Simulation summary

formula; space group; system; method; result
rutile RuO₂; -; P = 6 GPa; PET-OMat-S (machine-learned potential); lowest zone-center optical phonon frequency (negative if imaginary) 195.0 cm^-1
Cs₂AgAlF₆; Fm-3m, cubic; -; DFT (PBEsol); "lowest zone-center optical phonon frequency (negative if imaginary) 74.91 cm^-1; direction-averaged optical dielectric constant 2.593; directionally averaged long-wavelength refractive index 1.610; optical birefringence (extraordinary minus ordinary) 0.000"
Cs₃CuS; P6₃/mmc, hexagonal; -; DFT (PBEsol); lowest zone-center optical phonon frequency (negative if imaginary) -39.84 cm^-1
RuCoAl₂; P4/mmm, tetragonal; -; SevenNet-0 (machine-learned potential); lowest zone-center optical phonon frequency (negative if imaginary) 116.9 cm^-1
ordered Cd₀.₂₅Mg₀.₇₅Te; Cm, monoclinic; -; PET-OMat-S (machine-learned potential); lowest zone-center optical phonon frequency (negative if imaginary) 34.45 cm^-1
tungstenite (WS₂); P6₃/mmc, hexagonal; -; DFT-LDA; lowest zone-center optical phonon frequency (negative if imaginary) 33.56 cm^-1
Mg₂Zn₃STe₄; Cm, monoclinic; -; PET-MAD-S 1.6 (machine-learned potential); lowest zone-center optical phonon frequency (negative if imaginary) 42.53 cm^-1
GeTiO₃; Pm-3m, cubic; -; DFT (PBEsol); lowest zone-center optical phonon frequency (negative if imaginary) -242.4 cm^-1
SnGe2S3; I4/mmm; -; DFT (PBE); lowest zone-center optical phonon frequency (negative if imaginary) -119.7 cm^-1
Pb₂TiZrO₆; Fm-3m, cubic; -; MACE-MPA-0 (machine-learned potential); lowest zone-center optical phonon frequency (negative if imaginary) -139.4 cm^-1
WC-type NbN; P-6m2; +3% uniaxial strain along [1-100]; DFT (PBE); lowest zone-center optical phonon frequency (negative if imaginary) 488.8 cm^-1
beta-TeO₃; -; -; MACE-MPA-0+D3(BJ) (machine-learned potential); lowest zone-center optical phonon frequency (negative if imaginary) 214.2 cm^-1
PtNiSi₄; R-3m, rhombohedral; -; PET-OMat-S (machine-learned potential); lowest zone-center optical phonon frequency (negative if imaginary) 54.64 cm^-1
ZnSnO₃; R3c, rhombohedral; +1% equibiaxial strain in (0001); DFT (PBE); lowest zone-center optical phonon frequency (negative if imaginary) 98.71 cm^-1
MgCd₂HgTe₄; Amm2, orthorhombic; -; PET-MAD-S 1.6 (machine-learned potential); lowest zone-center optical phonon frequency (negative if imaginary) 13.34 cm^-1
ordered Cd₀.₅Zn₀.₅S; P3m1, trigonal; -; Stillinger-Weber (force field); lowest zone-center optical phonon frequency (negative if imaginary) 98.30 cm^-1